{"formula": "ZnCd5Te6", "sg": "P31m, trigonal", "xc": "HSE06", "remark": "doubtful: it includes the strain energy of another functional's geometry", "ΔE_mix vs. P63mc ZnTe and P63mc CdTe [meV atom⁻¹]": 3.534}